Calculated properties

Th-segregated Ir(111)/TiN(001) coincidence interface, A = 1.02 nm² per solute, coincidence lattice of 16:11 surface meshes, azimuthal rotation 4.3°, TiN strained by 3.6% and 0.3%
functional: DFT (PBEsol)
remark: the same calculation in r2SCAN missed its lab check; an idealized interface, with no sites tried inside the TiN
change in ideal work of separation per segregant atom, Rice-Wang thermodynamic model, segregant on the TiN fracture surface (negative if embrittling): 2.97 eV

tin substituted for titanium at the (131) twin boundary in C54-structured TiSi₂, 1 solute atom per 0.73 nm², axes chosen with a < b < c
functional: DFT (r2SCAN)
remark: not checked against measurements; may depend strongly on the coverage
Rice-Wang embrittlement energy per solute atom, signed negative for embrittlers and positive for cohesion enhancers, solute at its lowest-energy site on either fracture surface: -3.11 eV
Δ(2γ_int), solute at its most stable site on either fracture surface: -0.68 J/m²
solute segregation energy to the free surface of TiSi₂, substitutional bulk reference, most favourable site on either fracture surface (negative favours segregation): -3.59 eV